| Crystal | Symmetry | Theory | Energy above hull (E_hull) [meV/atom] | Atomization energy per atom [eV atom⁻¹] | Density [g/cm^3] |
|---|---|---|---|---|---|
| Na2AgCaBr5 | Cmc21, No. 36 | r2SCAN+rVV10 | 47 | 3.29 | 3.77 |
| CaAgSeBr | R-3m, No. 166 | r2SCAN+rVV10 | 20 | 3.86 | 4.84 |